Calculated properties

formula	space group	functional	ΔHf [eV/atom]
Li7N2F	R3m, #160	DFT-HSE06	-0.81